When an In-for-Sn substitution (In<sub>Sn</sub>) (next to 4 Au and 2 Sb) in AuSn<sub>3</sub>Sb<sub>2</sub> (space group I4/mmm) (1 in 15) is calculated with optB88-vdW (remark: doubtful: it includes the strain energy of another functional's geometry), the substitution energy is 0.00 eV. When a 2D form of α-ruthenium triiodide (space group R-3) (5 layers) is calculated with LDA, the work function is 5.45 eV.